Q: What does r2SCAN+rVV10 give for tetragonal Mg3GeTe4 in I-42m, #121?
A: The ⟨V_Bader⟩(Mg) is 7.7 Å³, the ⟨V_Bader⟩(Ge) is 26.0 Å³ and the ⟨V_Bader⟩(Te) is 56.5 Å³.

Q: What does r2SCAN+rVV10 give for trigonal cesium barium actinium chloride CsBaAcCl6 in P-31c, #163?
A: The ⟨V_Bader⟩(Cs) is 39.4 Å³, the ⟨V_Bader⟩(Ba) is 28.2 Å³, the ⟨V_Bader⟩(Ac) is 24.9 Å³ and the ⟨V_Bader⟩(Cl) is 39.3 Å³.

Task: estimate the r2SCAN+rVV10 result for C15H15AsMoO3Si in P-1.
Answer: ⟨V_Bader⟩(Mo) 14.3 Å³, ⟨V_Bader⟩(H) 6.8 Å³, ⟨V_Bader⟩(Si) 4.5 Å³, ⟨V_Bader⟩(C) 11.9 Å³, ⟨V_Bader⟩(As) 25.6 Å³ and ⟨V_Bader⟩(O) 19.8 Å³

Q: What does r2SCAN+rVV10 give for C10H5F4MnO2 in P-1?
A: The ⟨V_Bader⟩(Mn) is 8.5 Å³, the ⟨V_Bader⟩(H) is 6.1 Å³, the ⟨V_Bader⟩(C) is 9.6 Å³, the ⟨V_Bader⟩(O) is 18.5 Å³ and the ⟨V_Bader⟩(F) is 15.2 Å³.

Q: What does r2SCAN meta-GGA give for Au6InSn in I4/mmm?
A: The ⟨V_Bader⟩(Au) is 20.0 Å³, the ⟨V_Bader⟩(In) is 16.1 Å³ and the ⟨V_Bader⟩(Sn) is 17.5 Å³.

Q: What does r2SCAN meta-GGA give for BaPdAg2Ga4 in R-3m?
A: The ⟨V_Bader⟩(Ba) is 29.3 Å³, the ⟨V_Bader⟩(Pd) is 18.2 Å³, the ⟨V_Bader⟩(Ag) is 21.4 Å³ and the ⟨V_Bader⟩(Ga) is 18.9 Å³.

Task: estimate the r2SCAN+U result for RbMn3O8 in C2/m.
Answer: ⟨V_Bader⟩(Rb) 25.7 Å³, ⟨V_Bader⟩(Mn) 7.4 Å³ and ⟨V_Bader⟩(O) 15.2 Å³

Q: What does r2SCAN meta-GGA give for Ti3AuAl2 in P4/mmm?
A: The ⟨V_Bader⟩(Ti) is 12.4 Å³, the ⟨V_Bader⟩(Au) is 22.1 Å³ and the ⟨V_Bader⟩(Al) is 19.5 Å³.

Task: estimate the r2SCAN+rVV10 result for orthorhombic Ba2AuBi3 intermetallic in Pmm2, #25.
Answer: ⟨V_Bader⟩(Ba) 30.2 Å³, ⟨V_Bader⟩(Au) 33.9 Å³ and ⟨V_Bader⟩(Bi) 40.9 Å³

Task: estimate the r2SCAN+U result for Ca2FeAsO6 in P4mm.
Answer: ⟨V_Bader⟩(Ca) 12.2 Å³, ⟨V_Bader⟩(Fe) 8.1 Å³, ⟨V_Bader⟩(As) 6.5 Å³ and ⟨V_Bader⟩(O) 13.4 Å³

Task: estimate the r2SCAN meta-GGA result for tetragonal Ti3Cu4In intermetallic in P4/mmm, #123.
Answer: ⟨V_Bader⟩(Ti) 11.2 Å³, ⟨V_Bader⟩(Cu) 16.5 Å³ and ⟨V_Bader⟩(In) 17.8 Å³

Task: estimate the r2SCAN+rVV10 result for orthorhombic Cd2Rb3Br3Cl4 in Immm, #71.
Answer: ⟨V_Bader⟩(Rb) 29.8 Å³, ⟨V_Bader⟩(Cd) 15.7 Å³, ⟨V_Bader⟩(Br) 36.0 Å³ and ⟨V_Bader⟩(Cl) 35.0 Å³

Task: estimate the r2SCAN meta-GGA result for monoclinic MnMgBi2S4Cl2 in C2/m, #12.
Answer: ⟨V_Bader⟩(Bi) 23.0 Å³, ⟨V_Bader⟩(Mg) 5.8 Å³, ⟨V_Bader⟩(Mn) 11.6 Å³, ⟨V_Bader⟩(S) 26.1 Å³ and ⟨V_Bader⟩(Cl) 30.6 Å³

Q: What does r2SCAN meta-GGA give for monoclinic lithium dysprosium erbium sulfide Li2DyErS4 in P2/m, #10?
A: The ⟨V_Bader⟩(Li) is 3.9 Å³, the ⟨V_Bader⟩(Dy) is 15.2 Å³, the ⟨V_Bader⟩(Er) is 14.5 Å³ and the ⟨V_Bader⟩(S) is 30.9 Å³.

Q: What does r2SCAN+rVV10 give for orthorhombic BaSrSn2Bi intermetallic in Imm2, #44?
A: The ⟨V_Bader⟩(Ba) is 30.8 Å³, the ⟨V_Bader⟩(Sr) is 22.2 Å³, the ⟨V_Bader⟩(Sn) is 40.0 Å³ and the ⟨V_Bader⟩(Bi) is 49.8 Å³.

Task: estimate the r2SCAN meta-GGA result for hexagonal magnesium iridium phosphide MgIr6P4 in P-6m2, #187.
Answer: ⟨V_Bader⟩(Mg) 5.7 Å³, ⟨V_Bader⟩(Ir) 16.5 Å³ and ⟨V_Bader⟩(P) 12.6 Å³

Q: What does r2SCAN meta-GGA give for CaAg3Zn in I4mm?
A: The ⟨V_Bader⟩(Ca) is 15.1 Å³, the ⟨V_Bader⟩(Ag) is 23.3 Å³ and the ⟨V_Bader⟩(Zn) is 18.9 Å³.

Q: What does r2SCAN meta-GGA give for tetragonal VCr3Al2 intermetallic in P4mm, #99?
A: The ⟨V_Bader⟩(V) is 12.4 Å³, the ⟨V_Bader⟩(Cr) is 14.5 Å³ and the ⟨V_Bader⟩(Al) is 13.0 Å³.

Q: What does r2SCAN meta-GGA give for monoclinic Fe3Rh4Ir2 intermetallic in C2/m, #12?
A: The ⟨V_Bader⟩(Fe) is 10.0 Å³, the ⟨V_Bader⟩(Rh) is 14.7 Å³ and the ⟨V_Bader⟩(Ir) is 16.1 Å³.

Task: estimate the r2SCAN meta-GGA result for rhombohedral silver palladium fluoride Ag3PdF8 in R-3m, #166.
Answer: ⟨V_Bader⟩(Ag) 17.0 Å³, ⟨V_Bader⟩(Pd) 10.8 Å³ and ⟨V_Bader⟩(F) 12.8 Å³

Q: What does r2SCAN meta-GGA give for BaSn2 in P63/mmc?
A: The ⟨V_Bader⟩(Ba) is 31.2 Å³ and the ⟨V_Bader⟩(Sn) is 38.5 Å³.

Q: What does r2SCAN meta-GGA give for tetragonal Ti3Fe2Ag intermetallic in P4/mmm, #123?
A: The ⟨V_Bader⟩(Ti) is 10.7 Å³, the ⟨V_Bader⟩(Fe) is 17.1 Å³ and the ⟨V_Bader⟩(Ag) is 21.7 Å³.

Q: What does r2SCAN+U give for triclinic Ni2CuAsO6 in P1, #1?
A: The ⟨V_Bader⟩(Cu) is 9.0 Å³, the ⟨V_Bader⟩(Ni) is 8.1 Å³, the ⟨V_Bader⟩(As) is 6.0 Å³ and the ⟨V_Bader⟩(O) is 10.8 Å³.

Task: estimate the r2SCAN meta-GGA result for SrRuSi2 in P21/m.
Answer: ⟨V_Bader⟩(Sr) 17.7 Å³, ⟨V_Bader⟩(Ru) 21.6 Å³ and ⟨V_Bader⟩(Si) 18.9 Å³

Q: What does r2SCAN meta-GGA give for orthorhombic Ta6Fe5Co intermetallic in Immm, #71?
A: The ⟨V_Bader⟩(Ta) is 14.7 Å³, the ⟨V_Bader⟩(Fe) is 14.1 Å³ and the ⟨V_Bader⟩(Co) is 14.1 Å³.

Q: What does r2SCAN+rVV10 give for monoclinic thallium bismuth fluoride Tl4BiF7 in C2/m, #12?
A: The ⟨V_Bader⟩(Tl) is 28.8 Å³, the ⟨V_Bader⟩(Bi) is 17.1 Å³ and the ⟨V_Bader⟩(F) is 16.0 Å³.

Q: What does r2SCAN meta-GGA give for tetragonal Nd2MgNi2 intermetallic in P4/mbm, #127?
A: The ⟨V_Bader⟩(Nd) is 22.3 Å³, the ⟨V_Bader⟩(Mg) is 13.9 Å³ and the ⟨V_Bader⟩(Ni) is 24.9 Å³.

Q: What does r2SCAN+U give for trigonal FrMoS2O8 in P-3, #147?
A: The ⟨V_Bader⟩(Fr) is 41.0 Å³, the ⟨V_Bader⟩(Mo) is 12.6 Å³, the ⟨V_Bader⟩(S) is 3.5 Å³ and the ⟨V_Bader⟩(O) is 16.0 Å³.

Q: What does r2SCAN+rVV10 give for trigonal magnesium zirconium nitride Mg2ZrN2 in P-3m1, #164?
A: The ⟨V_Bader⟩(Mg) is 12.5 Å³, the ⟨V_Bader⟩(Zr) is 10.7 Å³ and the ⟨V_Bader⟩(N) is 16.2 Å³.

Task: estimate the r2SCAN+U result for triclinic scandium vanadium oxide Sc7V9O24 in P1, #1.
Answer: ⟨V_Bader⟩(Sc) 8.5 Å³, ⟨V_Bader⟩(V) 8.4 Å³ and ⟨V_Bader⟩(O) 12.8 Å³

Q: What does r2SCAN meta-GGA give for cubic Li2CdPb intermetallic in Fm-3m, #225?
A: The ⟨V_Bader⟩(Li) is 3.8 Å³, the ⟨V_Bader⟩(Cd) is 30.5 Å³ and the ⟨V_Bader⟩(Pb) is 40.5 Å³.

Q: What does r2SCAN meta-GGA give for orthorhombic RuCuAl2 intermetallic in Cmme, #67?
A: The ⟨V_Bader⟩(Ru) is 25.7 Å³, the ⟨V_Bader⟩(Cu) is 14.8 Å³ and the ⟨V_Bader⟩(Al) is 6.1 Å³.